Simulation summary

Task: estimate the DFT-r2SCAN result for Be grain-boundary diffusion in the Σ = 11 (113)[1-10] symmetric tilt GB of FCC Rh (remark: this method missed its lab check).
Answer: segregation energy from the energetically most favorable site in bulk rhodium (negative if exothermic) -0.21 eV